Computed values

In4AlSb5 (space group I-4) / PET-OMat-S (machine-learned potential) / C44 26.17 GPa / Poisson's ratio (Voigt–Reuss–Hill average) 0.290 / HV (empirical estimate) 2.873 GPa / longitudinal acoustic velocity (polycrystalline average) 3.525 km s⁻¹ / isotropic aggregate VS 1.918 km s⁻¹ / ΘD (elastic) 194.5 K
Nb6C3N (space group R3) / MACE-MPA-0 (machine-learned potential) / C44 118.1 GPa / Poisson's ratio (Voigt–Reuss–Hill average) 0.321 / longitudinal acoustic velocity (polycrystalline average) 7.279 km s⁻¹ / isotropic aggregate VS 3.740 km s⁻¹ / ΘD (elastic) 531.2 K
Ti3TaZn2 (space group P-3m1) / PET-MAD-S 1.6 (machine-learned potential) / C44 43.27 GPa / Poisson's ratio (Voigt–Reuss–Hill average) 0.328 / longitudinal acoustic velocity (polycrystalline average) 4.767 km s⁻¹ / isotropic aggregate VS 2.412 km s⁻¹ / ΘD (elastic) 319.9 K
Al5N3P2 (space group R-3m) / PET-OMAD-S (machine-learned potential) / C44 116.4 GPa / Poisson's ratio (Voigt–Reuss–Hill average) 0.295 / longitudinal acoustic velocity (polycrystalline average) 8.771 km s⁻¹ / isotropic aggregate VS 4.731 km s⁻¹ / ΘD (elastic) 709.0 K
Cs2CdZnP2 (space group P-6m2) / PET-OMat-S (machine-learned potential) / C44 11.00 GPa / Poisson's ratio (Voigt–Reuss–Hill average) 0.252 / longitudinal acoustic velocity (polycrystalline average) 3.415 km s⁻¹ / isotropic aggregate VS 1.965 km s⁻¹ / ΘD (elastic) 205.3 K
MgLaCuP2 (space group P3m1) / PET-MAD-S 1.6 (machine-learned potential) / C44 40.94 GPa / Poisson's ratio (Voigt–Reuss–Hill average) 0.258 / longitudinal acoustic velocity (polycrystalline average) 5.314 km s⁻¹ / isotropic aggregate VS 3.035 km s⁻¹ / ΘD (elastic) 365.9 K
SnGe4Se4Te (space group R3m) / SevenNet-l3i5 (machine-learned potential) / C44 16.61 GPa / Poisson's ratio (Voigt–Reuss–Hill average) 0.310 / longitudinal acoustic velocity (polycrystalline average) 3.216 km s⁻¹ / isotropic aggregate VS 1.686 km s⁻¹ / ΘD (elastic) 190.1 K
LiTiRuBi (space group F-43m) / optPBE-vdW / C44 44.88 GPa / Poisson's ratio (Voigt–Reuss–Hill average) 0.356 / longitudinal acoustic velocity (polycrystalline average) 4.302 km s⁻¹ / isotropic aggregate VS 2.034 km s⁻¹ / ΘD (elastic) 267.1 K